First-principles data

| compound | space group | method | remark | ΔE$_{mix}$ vs. I4/mcm InGaSe$_{2}$ and I4/mcm InGaTe$_{2}$ [meV per atom] |
|---|---|---|---|---|
| In2Ga2Te3Se | Fmm2 | RPBE | doubtful: it includes the strain energy of another functional's geometry | 5.774 |
| In$_{2}$Ga$_{2}$TeSe$_{3}$ | Fmm2, orthorhombic | DFT-PBEsol | doubtful: the cell and its end members may not have kept one structure | 9.896 |